First-principles data

When a SnAg2Sc(111) slab (P4/mmm) is calculated with DFT (r2SCAN), the work function φ is 3.96 eV.